| compound | space group | functional | average distance from the Sb site to its 3 nearest neighbors [Å] |
|---|---|---|---|
| Si5GeSb8 | Cc | DFT (PBEsol) | 2.657 |
| Sr2Fe2BiSbN | Cm | DFT (PBEsol) | 2.575 |